RPBE + a Boltzmann size-effect model gives LiRuIn2 in Fm-3m (grain-boundary-free, perfectly rough surfaces (p = 0), orientationally averaged) (remark: not checked against measurements; its bulk resistivity comes from a calculation that missed its lab check) a 295 K resistivity of a square nanowire, 5 nm × 5 nm cross-section of 32.0 μΩ cm, a 295 K resistivity of a square nanowire, 10 nm × 10 nm cross-section of 21.8 μΩ cm, a 295 K resistivity of a square nanowire, 20 nm × 20 nm cross-section of 16.6 μΩ cm and a 295 K resistivity of a square nanowire, 50 nm × 50 nm cross-section of 13.7 μΩ cm.
a mean-field microkinetic model on RPBE//rev-vdW-DF2 (worse than guessing on published processes) predicts that AB-type thermal ALD of Ru on Ru(0001) (A = [RuCl2(CO)3]2, B = CH3CH2OH) (doses: 10 Pa for 2 s then 100 Pa for 10 s, with 5 s purges) (remark: this model missed its lab check; the model has no sink for the precursor's carbon, so any that stays limits growth; unlimited, CVD-like growth from an endless supply of gas) has a net areal density of Ru atoms added per cycle at 400 °C of 1.9 atoms/nm².
r2SCAN on r2SCAN+rVV10 geometries predicts that a B atom (bonded to 3 Cl) of intact adsorbed BCl3 on bare (110) face of RuAl (surface coverage 1.00 nm⁻²) (remark: at best metastable, as a reacted form is lower) has a ground-state Bader charge of B of 2.03 e, a Bader charge on core-ionised B, counting the hole's positive charge of 0.45 e and a number of electrons gained by the adsorbate on core-hole formation from Bader analysis, which overestimates the charge transfer of 1.13.
CCSD(T)//ωB97X-D3(BJ) gives dissociative electron capture by gaseous GeFBr to give GeBr + F⁻ (remark: not checked against measurements) a thermodynamic threshold energy at 0 K of 2.03 eV.
B2GP-PLYP-D3(BJ)//ωB97X-D3(BJ) gives gaseous SiCl2(OiPr) (name: dichloro(isopropoxo)silicon) (remark: not checked against measurements) a first vertical ionization energy of 8.37 eV, an adiabatic ionization energy of 7.00 eV, an EA_v of 1.25 eV, an adiabatic electron affinity (EA_a) of 2.50 eV and a vertical detachment energy of the anion of 3.45 eV.
r2SCAN+rVV10 predicts that polar orthorhombic (Pca21) Hf0.5Zr0.5O2 with Al on 6.25% of the cation sites and compensating vacancies on 1.56% of the O sites ((111) film at -1% biaxial strain, one quasi-random Hf15Zr15Al2O63 cell) has a Born effective charge Z* of Al (average) of 3.36 e, a Born effective charge Z* of Hf (average) of 5.19 e, a Born effective charge Z* of Zr (average) of 5.29 e and a Born effective charge Z* of O (average) of -2.60 e.
CCSD(T)//ωB97X-D3(BJ) gives the gas-phase abstraction reaction of H atoms with HfCl4 to give HfCl3 and HCl (remark: the same calculation in ωB97M-V missed its lab check on activation energies; strong spin-orbit coupling is left out; its basis overbinds saddles with such heavy atoms, so the barrier is probably too low) a ΔH‡(298 K) relative to separated reactants on the doublet surface of 74.1 kJ mol⁻¹.
r2SCAN predicts that N on O's site in amorphous Ga-Zn oxide (Ga:Zn = 1:1) (charge -1, as a nitride ion, with N bonded to Ga at 1.83 Å, Zn at 1.91 Å, Zn at 2.01 Å, Zn at 2.02 Å) (remark: a learned potential made the glass) has a highest harmonic wavenumber of the defect with the host atoms frozen of 729 cm-1 and a Bader charge of that N of -1.61 e.
rev-vdW-DF2 predicts that the band of the skeletal bend at CH bonded to two C and Hf (mixed with the bend of CH bonded to two C and Hf; skeletal bend at Hf bonded to five C, two N and O; the higher in wavenumber of 2 such; 2 modes per cell) at the reacting site after the step O-H* + HfCp(NMe2)3 → O-Hf(C5H5)(NMe2)2* + HNMe2 on α-cristobalite SiO2(101) surface with 4.9 single silanol groups per nm² (cell covering 1.6 square nanometres) (remark: not checked against measurements; the product may have lower forms) has a surface-normal component of the infrared intensity per cell of 0.2 km/mol.
PBEsol gives epitaxial Cu strained to the in-plane lattice of Ir(111) (remark: the same calculation in r2SCAN+rVV10 missed its lab check on wetting) a wetting energy per atom for monolayer 1 (relative to unstrained bulk metal, negative if wetting is favorable) of -0.17 eV, an energy per atom to add ML 2, referenced to strain-free bulk metal of 0.01 eV, an energy per atom to add ML 3, referenced to strain-free bulk metal of 0.07 eV, a Δγ for the first monolayer, bulk-metal reference of -0.44 J m-2, a cohesive energy per atom of the first monolayer on the substrate, including film–substrate bonding, vs. free atoms (positive = bound) of 4.25 eV and a first-monolayer subsurface energy relative to the surface overlayer, per atom (negative if burial is favoured) of 0.37 eV.
r2SCAN on r2SCAN+rVV10 geometries predicts that a surface Co atom (bonded to H and 9 Co; level with the adsorbate-free surface's top heavy atom; one of 3 alike) beside the adsorbed product of the step aniline → NHPh* + H* (aniline dissociates at a bond to H) on uncovered (0001) face of cobalt (surface coverage 1.19 nm⁻²) (remark: the product may have lower forms) has a ground-state Bader charge of Co of 0.07 e, a Bader charge on core-ionised Co, counting the hole's positive charge of -0.05 e, a m_spin at the Co site (ground state) of 1.80 μB, a local spin magnetic moment on Co in the core-hole state of 0.47 μB and an initial-state Co 2p3/2 CLS range over like atoms (max − min) of 0.08 eV.
scalar-relativistic LDA predicts that a neutral C atom interacting with a neutral S atom in vacuum (lowest-energy electronic solution found, vs. two non-interacting atoms) (remark: not checked against measurements) has an energy relative to the separated atoms at R = 0.35 Å of 697.8 eV, an energy relative to the separated atoms at R = 0.4 Å of 494.3 eV, an energy relative to the separated atoms at R = 0.45 Å of 359.6 eV, an energy relative to the separated atoms at R = 0.5 Å of 268.6 eV, an energy relative to the separated atoms at R = 0.6 Å of 161.0 eV and an energy relative to the separated atoms at R = 0.7 Å of 103.1 eV.
rev-vdW-DF2//r2SCAN+rVV10 gives the reaction O-[C4H12NSi]* + MoO2Cl2 → O-MoOCl2(O[C4H12NSi])* at a full inhibitor layer of bis(dimethylamino)dimethylsilane (bound by SiMe2(NMe2)2 + H* → SiC4H12N* + C2H7N; 2.0 per nm²) on OH-terminated amorphous TiO2 (4.1 OH nm⁻²) (cell footprint 1.46 nm²) (remark: not checked against measurements; one patch of a glass that a learned potential made) a transition-state level, with the zero of energy at the separated reactants of -0.01 eV, an Ea from the adsorbed state of 0.89 eV and an adsorbed-product state energy with respect to the isolated reactants of -0.85 eV.
transition-state theory on r2SCAN+rVV10 with PBEsol's prefactor gives a single Rh adatom on Rh(111) with Al in a quarter of its top layer (remark: not checked against measurements; the slab's magnetism may be an artefact; the added element's arrangement is assumed) a rate constant k_hop(25 °C) per path, easiest direction of 1.1e+07 s⁻¹, a rate constant k_hop(100 °C) per path, easiest direction of 1.3e+08 s⁻¹, a rate constant k_hop(250 °C) per path, easiest direction of 2.2e+09 s⁻¹ and a rate constant k_hop(400 °C) per path, easiest direction of 1.1e+10 s⁻¹.
scalar-relativistic CCSD(T) predicts that a neutral Si atom interacting with a neutral Sb atom in vacuum (lowest state found, impact parameter b = 0, vs. Ecm) (remark: not checked against measurements) has a distance of closest approach at 1000 eV of 0.554 Å.
RPBE on r2SCAN+rVV10 geometries predicts that a lone Pt atom on free-standing defective graphene with a two-atom vacancy (remark: the same calculation in r2SCAN+rVV10 missed its lab check) has an E_sheet + E_free atom − E_sheet+atom at the most stable site of 5.86 eV, an ETS − E_free atom for penetration through the sheet of -5.63 eV, a relative energy of the deepest site (zero: adatom on pristine sheet) of -4.77 eV and an energy difference between the penetration transition state and an adatom on the pristine sheet, positive if the transition state is higher of -4.54 eV.
r2SCAN predicts that tetragonal Hf0.5Zr0.5O2:Ti (P42/nmc, Ti at 6.25% of cations) (unstressed, disorder represented by a single Hf15Zr15Ti2O64 quasirandom cell) (remark: the same calculation in r2SCAN+rVV10 missed its lab check; the tetragonal cell has distorted in this method) has an energy difference from the polar Pca2_1 phase, E − E(Pca2_1) of 39.3 meV per formula unit.
B3LYP-D4/C-PCM with no outer waters predicts that [Ga(C6H6O7)(H2O)4]⁺(aq) (octahedral, singlet, ligand bound by 1 alcohol O and 1 carboxyl O, protonated at carboxyl O ×2; ligand, in any protonation state: citrate) has an O–H bond length of the H with the most positive partial charge of 0.974 Å, a zero point energy EZP of 607.9 kJ mol⁻¹ and a coordination number of the Ga center of 6.
r2SCAN on r2SCAN+rVV10 geometries predicts that a free-standing (10-11) film of 2 cation layers cut from hexagonal (P-3m1) La2O3 (indexed on a 3.9 × 3.9 × 6.1 Å cell, bare) (remark: not checked against measurements; the film left that phase as it relaxed, and what it became depends on the search) has a slab energy in excess of the bulk crystal divided by the total area of both surfaces of 0.723 J m-2, an energy relative to the bulk hexagonal (P-3m1) phase of 617.5 meV per cation and an absolute vacuum-level difference between the two surfaces of 0.00 eV.
r2SCAN+rVV10 gives initially pristine wurtzite ZnO(10-10) with HCl adsorbed at 0.7 nm⁻² (simulation cell with a 1.34 nm² cross-section parallel to the surface) (remark: from a provisional projection) a bond-averaged H-O ICOHP for added H atoms with O coordination number 1 of -9.32 eV and a mean BO(H–O) by ICOBI, added H bonded to 1 O of 0.79.
r2SCAN+rVV10 gives a reorganized form of the bare monoclinic HfO2 (001) facet after HCl adsorption to a coverage of 5.7 nm⁻² (simulation cell with a 1.05 nm² cross-section parallel to the surface) (remark: a rebuilt layer, which a real surface needn't reach; from a provisional projection) an avg. ICOHP (O–Hf back bonds, intact), before modification, surface O binding 1 added H of -7.21 eV and an ICOHP_avg,after of retained O–Hf back bonds for surface O coordinated by 1 added H of -4.89 eV.
scalar-relativistic r2SCAN predicts that an isolated pair of neutral Cu and Rb atoms (lowest electronic state found) has an energy gap between the two lowest electronic configurations found at 0.45 Å of 0.06 eV, an energy gap between the two lowest electronic configurations found at 0.5 Å of 0.70 eV, an energy gap between the two lowest electronic configurations found at 0.6 Å of 0.05 eV and an energy gap between the two lowest electronic configurations found at 0.7 Å of 0.91 eV.
ωB97M-V without VV10//ωB97X-D3(BJ) predicts that gaseous WCl2Br2 (name: dibromodichlorotungsten) (remark: not checked against measurements) has a mean static electronic polarizability ⟨α⟩ of 17.7 Å3.
LAK + Boltzmann transport predicts that single Cl atom adsorbed on the fcc Ir(100) surface in each periodic cell (118 Å² surface supercell) (remark: the same calculation in r2SCAN missed its lab check) has a complement of the specularity parameter, 1 - p (0 for specular scattering) of 0.411, a slope of film resistivity versus inverse thickness per surface, thick-film limit of 3.09 μΩ cm nm, a σ_diff per defect of 17.2 Å² and a defect-induced increase in the resistivity-thickness product, scaled to a defect density of 1 nm⁻² of 1.29 μΩ cm nm.